An In atom (neighbours O at 2.06, 2.08, 2.12 and 2.25 Å; H at 1.81 Å; nearest metal In at 3.14 Å; 1.81 Å from the defect) at an O vacancy holding one H (charge -1; as H on metal; the missing O was bonded to 4 In; nearest metals In at 2.2 Å, In at 2.2 Å, In at 2.2 Å, In at 2.3 Å and In at 3.6 Å) in amorphous 10:1:1 indium-gallium-zinc oxide was studied in r2SCAN (remark: not checked against measurements; a learned potential made the glass; it may ionize in a larger cell; metals trap two of the electrons, and in HSE06 such forms are almost never as stable as charge +1; without the cell's charged background, about 0.2 eV higher per unit of positive charge; with the core hole its sign may differ), where its In 1s binding energy shift in the initial-state approximation, relative to the In mean in the pristine film equals 0.13 eV and its In 1s binding energy shift in the initial-state approximation, relative to the same atom without the defect equals 0.04 eV. An In atom (bonded to 6 O; to 5 O without the defect; 3.06 Å from the defect) at interstitial H (charge +1; as a hydroxyl; nearest metals Ga at 2.3 Å, Zn at 2.6 Å, Ga at 2.9 Å, In at 3.1 Å and Ga at 3.2 Å) in amorphous In-Ga-Zn oxide (In:Ga:Zn = 2:2:1) was studied in r2SCAN (remark: not checked against measurements; a learned potential made the glass; includes a lasting rearrangement of the glass; without the cell's charged background, about 0.2 eV higher per unit of positive charge; with the core hole its sign may differ), where its In 1s binding energy shift in the initial-state approximation, relative to the In mean in the pristine film equals 0.51 eV and its In 1s binding energy shift in the initial-state approximation, relative to the same atom without the defect equals -0.07 eV. An In atom (bonded to 5 O; 3.48 Å from the defect) at interstitial H (charge -1; as H on metal; nearest metals Ga at 1.7 Å, Zn at 1.9 Å, Ga at 2.4 Å, Ga at 2.6 Å and Ga at 3.2 Å) in amorphous InGaZnO4 (cooled at 3 K/ps) was studied in r2SCAN (remark: not checked against measurements; a learned potential made the glass; usually not the lowest form at this charge; without the cell's charged background, about 0.2 eV higher per unit of positive charge; with the core hole its sign may differ), where its In 1s binding energy shift in the initial-state approximation, relative to the In mean in the pristine film equals 0.29 eV and its In 1s binding energy shift in the initial-state approximation, relative to the same atom without the defect equals 0.00 eV. Within r2SCAN, an In atom (with a share of the trapped electrons; neighbours O at 2.18, 2.20, 2.22 and 2.23 Å; nearest metal In at 3.09 Å; 2.04 Å from the defect) at an O vacancy (charge 0; the missing O was bonded to 3 In and 1 Zn; nearest metals In at 1.8 Å, In at 2.0 Å, Zn at 2.1 Å, In at 2.6 Å and Ga at 3.3 Å) in amorphous 2:1:1 indium-gallium-zinc oxide (remark: not checked against measurements; a learned potential made the glass; with the core hole its sign may differ) is found to have an In 1s binding energy shift in the initial-state approximation, relative to the In mean in the pristine film of 0.56 eV and an In 1s binding energy shift in the initial-state approximation, relative to the same atom without the defect of 0.20 eV. Within r2SCAN, an In atom (bonded to 6 O; 3.91 Å from the defect) at interstitial H (charge +1; as a hydroxyl; nearest metals In at 2.6 Å, In at 2.8 Å, In at 2.9 Å, In at 3.2 Å and In at 3.3 Å) in In$_2$O$_3$ (amorphous) (remark: not checked against measurements; a learned potential made the glass; without the cell's charged background, about 0.2 eV higher per unit of positive charge; with the core hole its sign may differ) is found to have an In 1s binding energy shift in the initial-state approximation, relative to the In mean in the pristine film of -0.43 eV and an In 1s binding energy shift in the initial-state approximation, relative to the same atom without the defect of 0.02 eV. An In atom (bonded to 6 O; 3.71 Å from the defect) at an O vacancy (charge 0; the missing O was bonded to 2 In and 1 Ga; nearest metals Ga at 1.6 Å, In at 1.9 Å, In at 2.6 Å, In at 3.5 Å and In at 3.7 Å) in amorphous 3:1:1 indium-gallium-zinc oxide was studied in r2SCAN (remark: not checked against measurements; a learned potential made the glass; it may ionize in a larger cell; with the core hole its sign may differ), where its In 1s binding energy shift in the initial-state approximation, relative to the In mean in the pristine film equals 0.07 eV and its In 1s binding energy shift in the initial-state approximation, relative to the same atom without the defect equals -0.09 eV. Within r2SCAN, an In atom (bonded to 5 O and 1 H; to 5 O without the defect; 2.12 Å from the defect) at interstitial H (charge -1; as H on metal; nearest metals In at 1.9 Å, In at 2.1 Å, In at 3.0 Å, Zn at 3.3 Å and Ga at 3.6 Å) in amorphous 4:2:3 indium-gallium-zinc oxide (remark: not checked against measurements; a learned potential made the glass; usually not the lowest form at this charge; without the cell's charged background, about 0.2 eV higher per unit of positive charge; with the core hole its sign may differ) is found to have an In 1s binding energy shift in the initial-state approximation, relative to the In mean in the pristine film of -0.43 eV and an In 1s binding energy shift in the initial-state approximation, relative to the same atom without the defect of -0.11 eV. Within r2SCAN, an In atom (neighbours O at 2.05, 2.13, 2.14, 2.25, 2.31 and 2.31 Å; nearest metal Ga at 3.14 Å) in amorphous oxide of In and Ga in the atomic ratio 3:1 (defect-free, quenched sample 1) (remark: not checked against measurements; a learned potential made the glass) is found to have an In 1s binding energy shift in the initial-state approximation, relative to the In mean in the pristine film of 0.20 eV. Within r2SCAN, an In atom (bonded to 6 O; 2.49 Å from the defect) at interstitial H (charge -1; as a hydroxyl; nearest metals Zn at 2.1 Å, In at 2.5 Å, In at 2.5 Å, In at 2.6 Å and In at 3.2 Å) in amorphous In-Zn oxide (In:Zn = 5:1) (remark: not checked against measurements; a learned potential made the glass; it may ionize in a larger cell; metals trap two of the electrons, and in HSE06 such forms are almost never as stable as charge +1; without the cell's charged background, about 0.2 eV higher per unit of positive charge; with the core hole its sign may differ) is found to have an In 1s binding energy shift in the initial-state approximation, relative to the In mean in the pristine film of -0.31 eV and an In 1s binding energy shift in the initial-state approximation, relative to the same atom without the defect of -0.20 eV. An In atom (bonded to 5 O; 2.93 Å from the defect) at an O vacancy (charge +2; the missing O was bonded to 2 In and 1 Ga; nearest metals Ga at 1.8 Å, In at 2.5 Å, In at 2.6 Å, In at 2.9 Å and In at 3.4 Å) in amorphous In-Ga oxide (In:Ga = 2:1) was studied in r2SCAN (remark: not checked against measurements; a learned potential made the glass; includes a lasting rearrangement of the glass; without the cell's charged background, about 0.2 eV higher per unit of positive charge; with the core hole its sign may differ), where its In 1s binding energy shift in the initial-state approximation, relative to the In mean in the pristine film equals 0.09 eV and its In 1s binding energy shift in the initial-state approximation, relative to the same atom without the defect equals 0.12 eV.